Simulation summary

Q: What does GGA-PBE give for manganese at the magnesium position (Mn_Mg) in B₄FeMg (space group P6/mmm, no. 191) (1-in-4 replacement)?
A: The energy of substitution is -0.01 eV.